Calculated properties

As measured, WO3 (P21/c) has a band gap of 2.7 eV. At the LDA (VWN) level, WO3 [Cmcm] shows a computed bandgap energy of 1.31 eV.
As measured, Pd (Fm-3m) has a work function of 4.99 eV (Richardson value, thermionic emission). According to r²SCAN, a (001)-oriented Pd surface (7.8 Å thick) has a work function φ of 5.08 eV.
At the HSE06@PBE level, a 2D form of MoSSe [Cm, No. 8] (layer number N = 1) shows a computed smallest direct gap of 2.228 eV.
At the r²SCAN level, α-Ge3N4 shows a computed largest energy gap near the Fermi level of 2.714 eV and a computed HOMO-LUMO gap of 2.714 eV.
According to PBEsol, a (001)-cut slab of Cu6Ni (≈8-Å-thick layer, film plane {311} in the underlying cubic frame) has a DOS near EF (about ±0.2 eV) of 0.436 states/eV per atom.
According to PBE, a neutral strontium monovacancy in cubic O3SrTi (40-atom supercell, elemental reference states) (remark: doubtful: it includes the strain energy of another functional's geometry) has a formation enthalpy of 8.32 eV.
According to rev-vdW-DF2, a 2D form of BN [P-6m2, No. 187] (thickness of 3 layers) has an electron effective mass of 0.52 m0.
According to optB86b-vdW, the (100) surface of Cd4ZnS3Se2 [Imm2] (6.2 Å film) has a computed bandgap energy of 1.70 eV.
At the r²SCAN level, a neutral Te vacancy (next to 2 Ti and 1 Zr) in a sheet of ZrTiSe2Te2 (36-atom cell) (remark: doubtful) shows a work function φ of 5.01 eV.
According to PET-OMAD-S+D3(BJ) (machine-learned potential), a 2D form of 3R-GaSe (thickness of 2 layers) has an energy of cleavage of 0.50 J/m^2.
At the PBE+D3(BJ) level, 3R-NbS2 [R3m, No. 160] shows a volume of 18.5 Å³ per atom.
According to PBEsol, HfO6PbSrTi [Pmm2, No. 25] has an E_f of -2.95 eV/atom.
At the r²SCAN level, AuNb3 [Fm-3m, No. 225] (remark: doubtful: it includes the strain energy of another functional's geometry) shows a mixing energy relative to Nb and Au in the Im-3m structure of 47.61 meV/atom.
According to PET-MAD-S 1.6 (machine-learned potential), BGaNSb [P3m1, No. 156] has an elastic modulus C44 of 32.32 GPa.
At the vdW-DF-C09 level, a sheet of Sb4S3Te3 [Cm] (2 layers) (remark: doubtful) shows an ionization potential of 4.66 eV.
According to PBE, a 2D form of MoReS3Se3W has an E_f of -0.56 eV/atom.
At the EAM (force field) level, a (0001)-oriented Co2Fe3 surface [R-3m, No. 166] (12.3 Å thick) shows a surface energy γ of 2.17 J/m^2.
At the PBEsol level, Co7Fe [P-6m2, No. 187] shows a density of 9.288 g/cm3, an average nearest-neighbor distance ⟨dNN⟩ of 2.451 Å, a lattice parameter a of 4.913 Å, a c-axis length of 4.005 Å, a mean interatomic distance between cobalt and its 12 nearest neighbouring atoms of 2.455 Å and a mean interatomic distance between iron and its 12 nearest neighbouring atoms of 2.457 Å.
At the r²SCAN level, FeNiP4 [P2/m, No. 10] (remark: doubtful: it includes the strain energy of another functional's geometry) shows an E_f of -0.41 eV/atom.
According to BLYP, iron replacing cobalt in half-Heusler BiCoHf [F-43m, No. 216] (1 out of 8) has a computed largest energy gap near the Fermi level of 0.713 eV and a computed HOMO-LUMO gap of 0.000 eV.
At the r²SCAN level, the neutral hydrogen interstitial in ordered Hf0.25Zr0.75O2 [I-42m, No. 121] (calculated in a cell of 24 atoms) shows a largest host-atom relaxation distance of 0.499 Å.
At the PBE level, a neutral hafnium monovacancy (6-fold site) in ordered Zr1.5Hf1.5N4 [Imm2, No. 44] (calculated in a cell of 28 atoms) (remark: doubtful: the moment doesn't fit the electron count, so bands are partly filled on this k-mesh) shows a total magnetic moment per cell of 1.87 Bohr magnetons and a maximum local spin moment of 0.288 Bohr magnetons.
At the PET-OMAD-S (machine-learned potential) level, the (010) surface of TaWMo [Fmm2] (11.5 Å film) shows a surface energy γ of 3.03 J/m^2.
At the PBE level, a neutral nickel monovacancy in CaNi2Si2 [I4/mmm, No. 139] (calculated in a cell of 25 atoms) shows an avg. 1NN radial relaxation around the defect (+ outward, − inward) of -0.109 Å and a largest host-atom relaxation distance of 0.139 Å.
According to PBE, AlN4Sc2Y [C2/m, No. 12] has a computed bandgap energy of 0.40 eV.
At the revPBE+D3(BJ) level, a (11-20)-oriented rhombohedral perovskite GaLaO3 surface (8.4 Å thick) shows an ionization potential of 6.00 eV.
At the PBE+U level, Cl4MnNa2 [Pbam, No. 55] shows a maximum local spin moment of 4.636 Bohr magnetons.
According to rev-vdW-DF2, bismuth replacing selenium in PbSe [Cmcm, No. 63] (1 out of 12) has a lattice parameter a of 4.275 Å, a lattice parameter b of 12.14 Å, a c-axis length of 4.500 Å, an average of the 5 shortest interatomic distances from the doping site of 3.224 Å and a relative change in mean atomic volume of 1.681 %.
At the LDA level, a neutral Ta vacancy in HfTaCN [R3m] (28-atom cell, from the pure elements) shows a formation enthalpy of 3.28 eV.
At the r²SCAN level, B6BaLi2S12Sr [P1, No. 1] shows an electron effective mass of 1.61 m0.
At the LDA level, a sheet of GaS [P-6m2] (4 layers) shows an energy of cleavage of 0.17 J/m^2.
At the SevenNet-l3i5+D3(BJ) (machine-learned potential) level, AlGaIn2Sb4 [Cm, No. 8] shows a vL (polycrystal) of 3.447 km s⁻¹, a polycrystalline transverse sound velocity of 1.653 km s⁻¹ and a Debye temperature (elastic) of 174.8 K.